Computed values

Q: What does DFT-r2SCAN give for Zn on In's site next to Zn on In's site in bixbyite In2O3 in Ia-3 (charge 0, on the In site with 6 O at 2.13 to 2.23 Å, atom: In with 5 O at 2.10 to 2.20 Å, 3.5 Å from the defect)?
A: The ground-state Bader charge of In is 1.89 e and the defect-induced change in the Bader charge on indium is -0.05 e.

Q: What does r2SCAN on r2SCAN+rVV10 geometries give for an In atom (in CH3In; bonded to C, and to 2 Ge of the surface) of the adsorbed product of the step InMe2* → InMe* + Me* (earlier: InMe3 dissociates at its bond to Me) on adsorbate-free Ge(100) with buckled Ge-Ge dimers in a p(2×2) arrangement (adsorbed at a surface density of 0.78 × 10¹⁴ per cm²) (remark: the product may have lower forms)?
A: The Bader charge on In in the ground state is 0.71 e, the Bader charge of In with the core hole (hole charge included) is 0.79 e and the Bader electrons gained by the adsorbate upon core-hole creation (overestimates the charge transfer) is 0.74.